Formula  Symmetry  System  Theory  Remark  Result
SiF-Si bond cleavage on model Si(100) (under the dimer of a Si9 cage, H caps, etchant: HF2⁻, solvent: water)  -  microsolvated by 3 extra waters, 1 mol/L etchant, associative route  ωB97M-V/SMD//B3LYP-D4  this method missed its lab check; no saddle was found, so a constrained structure stands in for it; in ωB97M-V/SMD it lies below a neighboring minimum, so is no barrier from that side  free energy of the second transition state (Si–Si bond breaking) with respect to the isolated reactants at 25 °C 54.9 kJ mol⁻¹
restructured a-Si3N4 with NH2 and NH  -  one impact of a neutral 5 eV H atom, incident along the normal, on a line that passes 1.12 Å from N 4.2 Å below the top and 0.41 Å from Si 5.2 Å below the top, slab at 0 K  r²SCAN molecular dynamics  not checked against measurements; one trajectory, not a mean; a learned potential made the glass  angle of reflection θr of H relative to the normal 31 degrees; θ_scat of reflected H (measured from the incident direction) 149 degrees
adsorbed CNH on Si-terminated CoSi2(111)  -  -  RPBE//rev-vdW-DF2  the same calculation in rev-vdW-DF2 missed its lab check  E_form (ref. CH4(g), NH3(g), H2(g)) 2.58 eV
baddeleyite (ZrO2)  -  vacancy on the Zr sublattice (VZr), spin magnetic moments of 0 and 1 μB in charge states -2 and -3, respectively, metastable in charge state -3  HISS  one charge is never the lowest (negative U); a lower electronic state was found; one vibration describes it poorly; such values missed their lab check  Huang–Rhys factor for lattice relaxation after the charge-state change -3 → -2, evaluated in charge state -2 49; effective phonon energy at charge -2, -2/-3 configuration coordinate 80 meV; effective phonon energy at charge -3, -2/-3 configuration coordinate 38 meV
wurtzite AlN doped with 16.7% Sc on the cation sites  -  (0001) film with εxx = εyy = -3% in the film plane, one Al40Sc8N48 SQS supercell, all dipoles reversed together via the layered hexagonal structure  r²SCAN+rVV10  -  spontaneous polarisation along c, taken as half the switched charge 139.9 μC/cm²; average anion displacement relative to the cations 1.269 Å; path-averaged Z* per anion -2.90 e
adsorbed CH3NH on Si-terminated NiSi2(111)  -  -  rev-vdW-DF2  -  shortest adsorbate-to-substrate N–Si bond distance 1.72 Å; longest C-H bond length in the adsorbate 1.11 Å; r(C–N) within the adsorbate 1.46 Å; r(N–H) within the adsorbate 1.02 Å
extra Sb atom in organosilicate glass (SiCOH) with CH2 as a quarter of its bridges  -  defect charge 0, ensemble average over cells  PBEsol on r²SCAN geometries  not checked against measurements; the glass is a bond-switching model; a lower path may be missing; an electronic state is unsure  migration barrier over 10 Å from the lowest-energy site 1.82 eV
aqueous Ti–N bond cleavage by H2O2 (O–O bond intact) in the Ti(OH)3-NH2 cluster model of an oxidized titanium nitride surface  -  with 3 extra explicit water molecules and 1 M etchant, route where the new group first attaches to the metal  ωB97M-V/C-PCM//B3LYP-D4  this method missed its lab check; includes the metal's uptake of water; the metal may hold too few waters  Gibbs free energy of the reactant complex relative to the separated reactants at 25 °C -13.2 kJ mol⁻¹; G_rel of the 1st TS (forming Ti–O bond, 25 °C, zero at separated reactants) -8.4 kJ mol⁻¹; relative free energy ΔG of IM1 at 25 °C (bond still intact, new ligand other than water at the metal centre, separated reactants taken as zero) -20.0 kJ mol⁻¹; G_rel of the 2nd TS (H transfer, 25 °C, reference: reactants at infinite separation) 40.1 kJ mol⁻¹; Gibbs free energy change at 25 °C from the separated reactants to the second intermediate, with the bond intact and a new non-water ligand on the metal center -20.7 kJ mol⁻¹; Gibbs energy at 25 °C of the third activated complex (formation of the Ti–O bond and transfer of hydrogen) taking the separated reactants as zero -20.3 kJ mol⁻¹
amorphous phase of InGaZnO4 (3 K/ps quench)  -  Ga atom (bonded to 4 O at 1.83 to 1.89 Å), defect-free, melt-quenched sample 8  LAK on r²SCAN geometries  such values missed their lab check; a learned potential made the glass  ⁷¹Ga quadrupolar coupling constant C_Q -19.1 MHz
wurtzite AlN alloyed with Mg and Si at 16.7% and 16.7% of the cation sites, respectively  -  (0001) film, equibiaxial strain +3%, one SQS realization (Al32Mg8Si8N48), single polarization domain  DFT (LDA)  not checked against measurements  piezoelectric tensor element e33 2.28 C m⁻²; piezoelectric tensor element e31 -0.48 C m⁻²; piezoelectric tensor element e15 -0.15 C m⁻²; piezoelectric stress constant e31,f of a clamped thin film -1.48 C m⁻²
clean Si(001)-2×1  -  reaction SiH3CH3(g) → SiH2CH3* + H* (dissociative adsorption) at facing atoms of two dimer rows (bare Si and bare Si), 2.36 nm² cell  r²SCAN+rVV10  not checked against measurements; a state with two lone dangling bonds may have a lower, spin-polarized form  E(product) − E(separated reactants) -2.14 eV
product complex of the gas-phase ligand exchange Ru(C2H5)Cp(CO)2 + AlCl3 → RuCpCl(CO)2 + Al(C2H5)Cl2  -  total electron spin 0  ωB97X-D3(BJ)  -  entropy change from the isolated reactants at 298 K and 1 bar -167.1 J/(mol K); Σq_Hirshfeld (atoms of reactant 1) 0.31 e
gaseous WMe4⁻  -  doublet, anion of: tetramethyltungsten  ωB97M-V//ωB97X-D3(BJ)  -  electronic energy of the quartet relative to the doublet 0.30 eV
asymmetric Σ9 (5 5 11)/(1 1 13) grain boundary with tilt axis [1-10] in face-centered cubic iridium  -  -  DFT (PBEsol)  not checked against measurements  W_sep 5.14 J/m^2
gas-phase EI fragmentation pathway InCl3 + e⁻ → InCl2 + Cl⁺ + 2e⁻  -  -  PBE0-D3(BJ)//ωB97X-D3(BJ)  not checked against measurements  thermodynamic energy threshold E_thr at 0 K 16.56 eV
wurtzite Al0.75Sc0.25N doped with 8.33% Y on the cation sites  -  (0001) film with εxx = εyy = -2% in the film plane, one Al32Sc12Y4N48 SQS supercell, all dipoles reversed together via the layered hexagonal structure  DFT (PBEsol)  the same calculation in r2SCAN+rVV10 missed its lab check; real films switch at far lower fields  forward intrinsic coercive field (maximum-slope estimate from the switching path) 30.7 MV/cm; homogeneous-switching coercive field from the path's steepest slope, backward 29.6 MV/cm
gas-phase reaction PCl2(SH) → PCl2 + SH  -  -  r²SCAN-D4//PBE0-D3(BJ)  not checked against measurements  BDE at 298 K 250.5 kJ mol⁻¹
MoSi2  I4/mmm  1/2[1-11](110) slip, glide plane in the 2.26 Å interlayer gap  DFT (r2SCAN)  not checked against measurements  unstable stacking fault energy γ_usf with relaxation only normal to the slip plane 2538 mJ/m²; fraction of the full slip at which the generalized stacking fault energy peaks, relaxed only along the normal 0.27; ideal shear strength (atoms relaxed only normal to the slip plane) 32.45 GPa
V_OH defect (one H inside an O vacancy) in a-In-Ga-Zn-O with In:Ga:Zn = 5:1:3  -  H attached to both Zn (1.73 Å) and In (1.96 Å), 2.51 Å from the closest O, charge state q = -1  DFT (r2SCAN)  a learned potential made the glass; this method's wavenumbers just missed their lab check  highest harmonic vibrational frequency of H 1309 cm⁻¹; Bader charge of the hydrogen atom -0.47 e
reaction cyclo[CH(SiH3)CHCHCHCH]* → (Cp)* + SiH3* on Sc/Si-terminated ScSi(010) (axes c < a < b)  -  -  optB88-vdW//rev-vdW-DF2  the same calculation in rev-vdW-DF2 missed its lab check  Ea,app (from the gas-phase reactant) -1.83 eV
O-transfer step from adsorbed WOCl to the W(110) surface, WOCl* → WCl* + O*  -  -  rev-vdW-DF2  -  W–O distance in the transition state, breaking bond 3.13 Å; magnitude of the TS imaginary frequency with the slab atoms held fixed 174 cm⁻¹; Bader charge on the adsorbate in the transition state (net) -1.22 e; zero-point energy correction to the forward activation energy -0.03 eV
the aqueous cleavage of the Ge-Si bond of GeH2(OH)-SiH3 (a cluster model of SiGe) by OH⁻  -  3 further explicit waters, etchant at 1 mol/L, associative path  B3LYP-D4/C-PCM  this method missed its lab check; ωB97M-V's barriers for Ge and SiGe are far above those from measured etch rates  Gibbs free energy increase at 25 °C between the two points that define the ωB97M-V barrier 106.3 kJ mol⁻¹
gas-phase reaction HfCpCl3 + SiH(NH2)3 → HfHCpCl2 + SiCl(NH2)3  -  second reactant: a molecular model of a hydride on nitride; surface modeled: silicon nitride  r²SCAN-D4//ωB97X-D3(BJ)  not checked against measurements; the saddle lies below the separated products; another of the model's groups binds in the highest saddle, which may lie too low  singlet TS enthalpy relative to isolated reactants (T = 298 K) 17.0 kJ mol⁻¹
amorphous TiO2 with 4.1 OH/nm²  -  reaction O-H* + Ru(EtCp)2 → O-Ru(EtCp)* + EtCpH (Ru(EtCp)2 = bis(ethylcyclopentadienyl)ruthenium) at a full inhibitor layer of acetic acid (bound by AcOH + OH* → C2H3O2* + H2O; 4.1 per nm²), less one molecule per cell,, lateral cell area 1.46 nm², under 10 Pa of gas  transition-state theory on HSE06-D3(BJ)//r²SCAN+rVV10  not checked against measurements; an unconfirmed saddle; one patch of a glass that a learned potential made; with estimated vibrations  Arrhenius parameter Ea for the rate constant from the adsorbed state at 250 °C 2.35 eV; lg(k/s⁻¹) for the reaction starting from the adsorbed state, 250 °C -9.9; log10 of the reverse rate constant in s⁻¹ at 250 °C 1.3; log10 of the reactive sticking probability at 250 °C -17.5